- zinc-blende CdTe [F-43m], Na on Cd's site, charge -1, atom: Cd with 4 Te at 2.79 to 2.86 Å, 4.7 Å from the defect: r2SCAN ΔSCF (remark: such values missed their lab check, which had only other elements) Cd 3d binding energy shift with respect to the pristine bulk -0.30 eV, initial-state term of ΔE_B(Cd 3d) (defective minus perfect crystal) -0.31 eV, final-state term of the Cd 3d CLS (referenced to the defect-free bulk) 0.01 eV